Computed values

[HSE03] monoclinic ordered Sn₀.₂Ge₀.₄Si₀.₄(110) (C2/m), 8.0 Å film, hydrogen-capped: calculated direct band gap = 2.106 eV
[HISS+SOC] GaNbO4 (P2/c), (010) surface, 11.1 Å film: calculated direct band gap = 5.196 eV
[TASK] tetragonal sodium mercury selenide Na₂HgSe₂ (I4/mmm): calculated direct band gap = 2.619 eV
[DFT (PBEsol)] magnesium cyanamide (MgCN₂), (11-20) slab, about 8 Å thick, with Ba for the outermost Mg: calculated direct band gap = 2.180 eV
[HSE12] monoclinic Zn₆S₅Se(100) (C2), 17.2 Å film: calculated direct band gap = 3.572 eV
[r2SCAN meta-GGA] Cs2ThI6 (P-3m1), (0001) surface, 20.5 Å film: calculated direct band gap = 3.483 eV
[HSE06 hybrid DFT] Ba2OHI, (100) film, about 12 Å thick (on the ordered crystal's own axes): calculated direct band gap = 4.089 eV
[r2SCAN meta-GGA] orthorhombic ordered Mg₀.₇₅Zn₀.₂₅O (Imm2): calculated direct band gap = 3.422 eV
[PBEsol+D3(BJ)] tetragonal K₂SCl₄Br₂(101) (I4/m), 5.7 Å film: calculated direct band gap = 2.344 eV
[HSE12] monoclinic hafnium platinum sulfide Hf₃PtS₈ (P2/m): calculated direct band gap = 2.276 eV, hole effective mass mh* harmonically averaged over directions = 0.540 mₑ
[HSE06 hybrid DFT] ordered In₀.₅Ga₀.₅P₀.₇₅As₀.₂₅, (11-20) slab, about 10 Å thick (on the ordered crystal's own axes), with Sb for the outermost As: calculated direct band gap = 1.916 eV
[HSE06 hybrid DFT] tetragonal ordered Si₀.₅Ge₀.₅ (P4₁22): calculated direct band gap = 0.983 eV